DFT results

| Compound | Case | Method | Remark | Result |
|---|---|---|---|---|
| non-crystalline InGaZnO4 formed by cooling at 3 kelvin per picosecond | In atom (bonded to 6 O at 2.10 to 2.23 Å), defect-free, melt-quenched sample 5 | LAK on r2SCAN geometries | such values missed their lab check, which had only other elements; a learned potential made the glass | C_Q(¹¹⁵In) -139 MHz |
| otherwise clean Si(001)-2×1 | band of the bend of SiH bonded to Ge and two Si (mixed with the bend of SiH bonded to three Si; the higher in wavenumber of 2 such; one mode per cell) at the reacting site after the step SiH2* → SiH* + H* (bridging neighbouring atoms of two dimers in one row (Si and Ge)), 2.4 nm² cell | r2SCAN+rVV10 | not checked against measurements; this method's intensities are noisy on Si and Ge, and weak ones by twofold or more; the product may have lower forms | out-of-plane IR intensity per cell 0.1 km/mol |
| nonpolar o-phase (Pbcn) Hf0.5Zr0.5O2 (001) film with 2 layers of metal ions and vacuum on both sides | indexing cell: 5.0 × 5.7 × 5.2 Å, cation order: alternating Hf/Zr planes, adsorbates: none | r2SCAN+rVV10 | not checked against measurements; the film left that phase as it relaxed, and what it became depends on the search | mean nearest-neighbor cation–anion distance in cation layer 1 from the surface (two-face average) 2.042 Å |
| H2S* on m-ZrO2(001) fluorinated with 7.5 bridging F per nm² | 0.93 intact molecules per nm² | ωB97M-V//r2SCAN+rVV10 | not checked against measurements | binding energy to the surface (negative if bound) -0.84 eV |